Simulation summary

At the r²SCAN level, LiPdGa2 (Fm-3m) shows a DOS near E_F (about ±0.2 eV) of 0.210 states/eV per atom and an average band velocity magnitude at E_F of 11.31 10⁵ m/s.